Calculated properties

[GFN1-xTB (tight binding)] monoclinic Nb1 Se8 W3 (Pm, No. 6) (remark: doubtful: it relaxed to a cell whose proportions differ from the given one's by over 8%): volume = 18.4 Å³/atom
[PBE+D3(BJ)] rhombohedral Se1 Ta1 Te1 (R3m, No. 160), freestanding sheet, 2-layer stack: mean distance to the nearest neighbour = 2.662 Å, height between the outermost atoms = 10.06 Å, mean spacing of the layers = 6.540 Å
[GGA-PBE] B2 GdZn: formation energy = -0.36 eV/atom
[GGA-PBE] orthorhombic Ge1 Si1 Zr1 (F222, No. 22), (110) slab, film thickness 4.4 Å: work function = 3.77 eV
[GGA-PBEsol] orthorhombic ordered Ga0.5Al0.5P (Pmc21, No. 26), (010) slab, film thickness 13.3 Å: electron affinity = 3.92 eV
[PBE+D3(BJ)] trigonal Mo1 S1 Se1 (P3m1, No. 156), Sb_Mo defect (site 4 of 4), 25% Sb-doped: lattice constant a = 3.269 Å, lattice constant c = 25.25 Å, mean distance from the doped site to its 6 nearest neighbours = 2.719 Å, change in volume per atom = 5.585 %
[rSCAN] ferroelectric LiNbO3: calculated band gap = 3.99 eV; vs expt.: band gap 4.2 eV (trigonal, single crystal)
[PBE+U] rutile (TiO2), (100) slab, film thickness 6.9 Å: electron affinity = 5.12 eV; vs expt.: TiO2 (rutile, P42/mnm): electron affinity 4 eV
[WC] monoclinic ordered Hg0.25Zn0.75S0.5Se0.5 (Cm, No. 8): calculated widest gap near the Fermi level = 0.772 eV, calculated gap between filled and empty levels = 0.772 eV
[RPBE] In2SeS, sheet (remark: doubtful): ionization energy = 5.97 eV
[GGA-PBE] Al3 Ru2, slab cut parallel to the (001) plane, t ≈ 14 Å, outermost Al atoms replaced with Co: net magnetic moment = 0.50 μB/atom
[GGA-PBEsol] orthorhombic La2 Se3 Y1 (Immm, No. 71): formation energy = -1.96 eV/atom
[GGA-PBEsol] monoclinic Ge1 Si5 W3 (Cm, No. 8), As_Si defect (site 1 of 5), site fraction 1/15: density of states within about 0.4 eV of the Fermi level = 0.182 states/eV per atom
[GGA-PBEsol] hexagonal ordered Ge0.75Si0.25 (P63mc, No. 186), V_Si^0 defect, germanium-rich, 32 atoms/cell (remark: doubtful: it includes the strain energy of another functional's geometry): formation energy = 1.92 eV
[rigid-ion Morse (force field)] rocksalt BaO: volume = 20.8 Å³/atom
[GGA-PBE] PtPdSi (C2/m), (010) surface, 7.9 Å film: density of states within about 0.2 eV of the Fermi level = 0.544 states/eV per atom
[DFT-LDA] rhombohedral ordered Ge0.1Si0.9 (R3m, No. 160), P_Si defect (site 9 of 9), site fraction 1/36: substitution energy = 0.07 eV
[GGA-PBEsol] β-Sn3N4, (0001) slab, film thickness 5.2 Å: electron affinity = 5.62 eV
[PW91] Co2 Fe1, slab cut parallel to the (0001) plane, parent-cubic {111} orientation, with a thickness of about 12 Å: density of states within about 0.2 eV of the Fermi level = 1.192 states/eV per atom, spin polarisation near the Fermi level = -71.98 %, largest spin moment on one atom = 2.479 μB
[GGA-PBEsol] hcp Ru, (0001) slab, film thickness 12.7 Å: mean distance to the nearest neighbour = 2.586 Å, distance between the film's outermost nuclei = 10.47 Å, shortest distance between two atoms = 2.563 Å
[r²SCAN] rhombohedral ordered Al0.75In0.25 (R-3m, No. 166), V_Al^0 defect, -1.5% biaxial (111) strain, 36-atom supercell, In-rich conditions (remark: doubtful: it includes the strain energy of another functional's geometry): formation energy = 0.16 eV
[GGA-PBEsol] calcite CaCO3 (R-3c, No. 167): static dielectric constant = 8.6; vs expt.: static permittivity 8 (calcite, 300 K)
[r²SCAN] TaNbP2O10 (P4mm), neutral O vacancy (site 3 of 4), 28-atom cell, from the pure elements: formation energy = 7.18 eV
[PET-OMat-S (machine-learned potential)] orthorhombic Co1 Fe1 Pt2 (Pmmm, No. 47): volume = 13.1 Å³/atom
[GGA-PBEsol] rhombohedral C1 Ge3 Si3 Sn1 (R3m, No. 160), V_Ge^0 defect (site 1 of 3), calculated in a cell of 32 atoms: density of states within about 0.4 eV of the Fermi level = 0.182 states/eV per atom
[optB88-vdW] rocksalt NbC, (001) slab, film thickness 11.1 Å: work function = 4.15 eV; vs expt.: NbC (Fm-3m): work function 4.02 eV (298 K)
[DFT-LDA] hexagonal C1 Zr1 (P63/mmc, No. 194), B_C defect, site fraction 1/16 (remark: doubtful: it includes the strain energy of another functional's geometry): substitution energy = 1.65 eV
[GGA-PBE] tetragonal O9 Pb3 Ti2 Zr1 (P4mm, No. 99), In_Pb defect (site 3 of 3), site fraction 1/6 (remark: doubtful): net spin moment of the cell = 0.375 μB, largest spin moment on one atom = 0.076 μB
[MACE-MPA-0 (machine-learned potential)] cubic Au3 Co1 (Pm-3m, No. 221) (remark: not the ground state): volume = 16.6 Å³/atom
[DFT-LDA] CuSi2P3 (P3m1), (11-20) surface, 7.5 Å film (remark: doubtful: it includes the strain energy of another functional's geometry): surface energy = 0.86 J/m2
[GGA-PBE] cubic Al1 Au1 Ga1 (F-43m, No. 216) (remark: without LO-TO splitting): highest zone-center phonon frequency = 218 cm-1
[DFT-LDA] orthorhombic ordered In0.75Al0.25As0.625P0.125Sb0.25 (Imm2, No. 44): volume = 27.6 Å³/atom